PET-OMat-S (machine-learned potential) run on CaFe₂SiP (No. 107), (1 0 0) face, film thickness 3.9 Å finished: surface formation energy = 1.58 J m-2
r2SCAN+SOC run on La₂Cu₂GeSn (No. 187), (112̄0) face, film thickness 8.8 Å (remark: doubtful: it includes the strain energy of another functional's geometry) finished: surface formation energy = 1.23 J m-2
HSE06 run on SrPtAuAl₅ intermetallic (No. 44), (1 0 0) face, film thickness 8.2 Å (remark: doubtful: it includes the strain energy of another functional's geometry) finished: surface formation energy = 1.24 J m-2
r2SCAN+rVV10 run on Ta₂Fe₃Ga intermetallic (No. 194), (101̄0) face, film thickness 12.5 Å (remark: doubtful: it includes the strain energy of another functional's geometry) finished: surface formation energy = 3.31 J m-2
PBEsol run on copper indium selenide Cu₃InSe₄ (No. 121), (1 0 0) face, film thickness 11.2 Å finished: surface formation energy = 0.72 J m-2
BEEF-vdW run on Ba₂Ag₃Se₂S₂ (No. 139), (1 0 0) face, film thickness 4.8 Å (remark: doubtful: it includes the strain energy of another functional's geometry) finished: surface formation energy = 0.47 J m-2
r2SCAN+rVV10 run on Sr3Au2In7 (C2/m), (100) surface, 10.0 Å film finished: surface formation energy = 0.76 J m-2
r2SCAN run on Cu₂AlTeSe₂ (No. 36), (1 0 0) face, film thickness 11.8 Å finished: surface formation energy = 0.34 J m-2
r2SCAN+SOC run on CdHg₂SSe₂ (No. 36), (1 0 0) face, film thickness 6.4 Å (remark: doubtful: it includes the strain energy of another functional's geometry) finished: surface formation energy = 0.19 J m-2
BEEF-vdW run on Mg₄LaIr₂ intermetallic (No. 136), (1 0 0) face, film thickness 4.2 Å (remark: doubtful: it includes the strain energy of another functional's geometry) finished: surface formation energy = 1.15 J m-2
optB88-vdW run on Co3Cu2 (R-3m), (10-11) surface, 4.3 Å film (remark: doubtful: it includes the strain energy of another functional's geometry) finished: surface formation energy = 2.48 J m-2
PBEsol run on half-Heusler TiRhSb (F-43m), (110) surface, 10.7 Å film finished: surface formation energy = 1.78 J m-2